{"formula": "Ga5N2P2As(11-20)", "sg": "R3m", "case": "t_film = 5.4 Å", "xc": "GGA-PBE", "ionization potential (IP) [eV]": 5.15}
{"formula": "vanadium(III) fluoride", "sg": "R-3c", "case": "Hf replacing vanadium, doped with 12.5% hafnium", "xc": "GGA-PBE", "lattice constant a [Å]": 5.372, "unit cell dimension c [Å]": 13.69, "avg. dopant–NN distance (6 neighbors) [Å]": 2.010, "ΔV/V (per-atom volumes) [%]": 5.143}
{"formula": "Ag-Cu-Al compound Ag2Cu2Al", "sg": "I4mm", "case": "neutral Cu vacancy defect (8-fold site), 25-atom simulation cell, with respect to the elemental phases", "xc": "PET-MAD-S 1.6 (machine-learned potential)", "defect formation energy [eV]": 0.47}
{"formula": "ruthenium monosilicide", "sg": "R-3m", "xc": "GGA-PBEsol", "volume per atom [Å³ per atom]": 12.3}
{"formula": "ordered In0.5Al0.5Sb(11-20)", "sg": "P3m1", "case": "t_film = 4.5 Å", "xc": "WC", "remark": "doubtful: it includes the strain energy of another functional's geometry", "E_surf [J m⁻²]": 0.42}
{"formula": "AlGaN2", "sg": "Pca21", "case": "(100) surface, 13.7 Å film", "xc": "PW91", "remark": "doubtful: it includes the strain energy of another functional's geometry", "E_surf [J m⁻²]": 1.95}
{"formula": "Co-Ag compound CoAg", "sg": "R-3m", "case": "(10-10) surface, t_film = 4.6 Å", "xc": "GGA-PBEsol", "E_surf [J m⁻²]": 1.38}
{"formula": "β-silicon nitride", "case": "C replacing N (site 1 of 2), site fraction 1/16", "xc": "GGA-PBE", "net magnetic moment of the simulation cell (spin only) [μ_B]": 0.999, "largest atomic spin magnetic moment [μ_B]": 0.359}
{"formula": "In2AlP3 (indium aluminum phosphide)", "sg": "Imm2", "case": "(010) surface, t_film = 18.2 Å", "xc": "HSE06@PBE", "electron affinity χ [eV]": 3.83}
{"formula": "Ga3Al5Sb2As6", "sg": "Cm", "xc": "GGA-PBE", "hole effective mass (harmonic mean over directions) [mₑ]": 0.125, "mixing energy relative to Ga3Al5Sb8 and Ga3Al5As8 in the Cm structure [meV/atom]": 16.96}
{"formula": "Ba2Mg3Hf2Co2", "sg": "P2/m", "xc": "r²SCAN", "density of states N(E) averaged over approximately E_F ± 0.4 eV [states/eV per atom]": 0.767}
{"formula": "BaSrHf2O6 (barium strontium hafnium oxide)", "sg": "Cmmm", "xc": "SevenNet-l3i5 (machine-learned potential)", "arithmetic mean of the Voigt and Reuss shear moduli [GPa]": 93.42, "VRH Young's modulus [GPa]": 232.9, "highest zone-center phonon frequency of the computed cell [cm^-1]": 774.5, "polycrystalline Poisson's ratio ν (Hill average)": 0.247, "polycrystalline longitudinal elastic wave velocity v_l [km/s]": 5.980, "polycrystalline transverse sound velocity [km/s]": 3.467}